{"formula": "Mo3Ir", "sg": "Pm-3n", "case": "(310) surface", "xc": "r²SCAN", "surface energy [J/m2]": 3.03}
{"formula": "VMnB3", "sg": "Cmcm", "case": "(101) surface", "xc": "r²SCAN", "surface energy [J/m2]": 2.61}
{"formula": "orthorhombic HgIn2Te2(1 1 0) surface", "sg": "Ibam", "xc": "r²SCAN", "surface energy [J/m2]": 0.06}
{"formula": "rhombohedral KIrS2(10-17) surface", "sg": "R-3m", "xc": "r²SCAN", "surface energy [J/m2]": 0.63}
{"formula": "cubic CaZn3Pt4O12(3 1 0) surface", "sg": "Im-3", "xc": "r²SCAN", "remark": "may be polar", "surface energy [J/m2]": 1.43}
{"formula": "triclinic BaSiTe3(1 0 0) surface", "sg": "P-1", "xc": "r²SCAN+rVV10", "surface energy [J/m2]": 0.22}
{"formula": "LiAgGaF5", "sg": "C2/c", "case": "(10-2) surface", "xc": "r²SCAN", "surface energy [J/m2]": 0.43}
{"formula": "cubic Pr12Ni6Tl(4 1 1) surface", "sg": "Im-3", "case": "NSP calculation", "xc": "r²SCAN", "surface energy [J/m2]": 1.03}
{"formula": "FeSbO3", "sg": "Pnma", "case": "(102) surface", "xc": "r²SCAN+U", "remark": "perhaps lowered by a distortion", "surface energy [J/m2]": 0.24}
{"formula": "HfTa2B4", "sg": "Immm", "case": "(001) surface", "xc": "r²SCAN", "surface energy [J/m2]": 4.05}
{"formula": "Tm4Mn4Sn7", "sg": "I4/mmm", "case": "(110) surface", "xc": "r²SCAN", "surface energy [J/m2]": 1.06}
{"formula": "cubic ordered Sn0.25Ge0.75Te(1 1 0) surface", "sg": "Pm-3m", "xc": "r²SCAN+rVV10", "surface energy [J/m2]": 0.41}